First-principles data

formula  space group  case  theory  remark  result  measured
SeTeW  P-3m1, No. 164  freestanding sheet, 3-layer  rVV10  doubtful  ionization energy 4.95 eV  -
MoSTe  P-3m1, No. 164  Br at the S position, on 1 of 8 sublattice sites  HSEsol  doubtful: the step to a band edge, which was taken from another method's bands, may not hold here  calculated gap between filled and empty levels 0.000 eV  -
NbSTe  -  freestanding sheet  HSEsol  doubtful: this k-mesh is coarse for a metal  work function 5.23 eV  -
Ge<sub>2</sub>MoSi<sub>4</sub>W<sub>2</sub>  Cm, No. 8  neutral Mo on the Ge site (next to 3 Ge, 3 Mo, 2 Si and 2 W), 27-atom cell, μ<sub>i</sub> = μ<sub>i</sub>(pure element)  PBE  doubtful: it includes the strain energy of another functional's geometry  defect formation energy 2.44 eV  -
rubidium dihydrogen phosphate  P2<sub>1</sub>/m, No. 11  -  PBE  -  energy of formation -1.82 eV/atom  RbH2PO4 (I-42d): formation enthalpy -1569.7 kJ/mol, or -2.0336 eV/atom (298 K)
ordered BiSbSe<sub>0.5</sub>Te<sub>2.5</sub>  C2/m, No. 12  freestanding sheet, 2-layer  r2SCAN+rVV10  -  electron affinity 4.53 eV  -
Ga<sub>3</sub>PtY  I-4m2, No. 119  (100) surface, 4.1 Å thin film  r²SCAN  -  density of states within about 0.2 eV of the Fermi level 0.650 states/eV per atom  -
AlB2P2As  Cm  under +3% of biaxial strain in the (10-10) plane (on the ordered crystal's own axes)  PBE+D3  -  density of states within about 0.4 eV of the Fermi level 0.271 states/eV per atom  -
Li2NaAgS2  P-4m2  -  PBE  -  highest zone-centre vibration of the computed cell 339.0 cm⁻¹; energy of mixing from LiAgS and LiNaS in the F-43m structure 3.377 meV/atom  -
Ca<sub>2</sub>GeN<sub>4</sub>Ti  I-4, No. 82  -  vdW-DF-C09  -  volume 13.6 Å³/atom  -
B<sub>5</sub>CLa  P4mm, No. 99  (110) surface, 8.8 Å thin film  PBE  -  work function 4.66 eV  -
boron nitride  Fmm2, No. 42  freestanding sheet, 4-layer  r2SCAN+rVV10  -  ionization energy 5.92 eV  -
CHf<sub>2</sub>N<sub>2</sub>Ti  P-3m1, No. 164  (10-10) surface, 8.3 Å thin film  PET-OMat-S (machine-learned potential)  -  surface energy 2.57 J/m2  -
GeSiW  I4mm, No. 107  (110) surface, 4.6 Å thin film  PBE  -  work function 4.37 eV  -
α-quartz germanium dioxide  -  (0001) surface, 5.7 Å thin film  PBEsol  doubtful  mean distance to the nearest neighbour 1.721 Å; shortest distance between two atoms 1.656 Å  -
gallium arsenide  -  (110) surface, 4.0 Å thin film  PBEsol+D3(BJ)  -  calculated smallest direct gap 1.685 eV  bulk GaAs (cubic, F-43m): band gap 1.42 eV (direct)